formula, space group, method, cv at 298 K [J/g·K]
TiFeCoAl intermetallic, F-43m, r2SCAN, 0.451
RbErZnTe3, Cmcm, r2SCAN+rVV10, 0.209
MgRu2O6, P-31m, r2SCAN, 0.519
strontium copper oxide Sr3Cu2O5, Immm, r2SCAN, 0.455
barium vanadium fluoride BaV2F12, C2, r2SCAN+rVV10, 0.640
Ca2 Ga1 Sb1 Se5, Cmc21, r2SCAN+rVV10, 0.323
M'-YTaO4, P2/c, r2SCAN, 0.339
beryllium oxide BeO, P63/m, r2SCAN, 1.04
Ba3 O5 Sc2 Te1, P4/mmm, r2SCAN, 0.335
BaAgScTe3, P21/m, r2SCAN+rVV10, 0.217
magnesium cadmium telluride MgCd2Te3, Cc, r2SCAN+rVV10, 0.228
MgSn2Se4, C2/m, r2SCAN+rVV10, 0.291
copper magnesium oxide CuMgO2, I41/amd, r2SCAN, 0.647
As2 Ba1 Mn1 O8, C2/m, r2SCAN+U, 0.460
CsYCdTe3, Cmcm, r2SCAN+rVV10, 0.204
NaClO2·3H2O, P-1, r2SCAN+rVV10, 1.26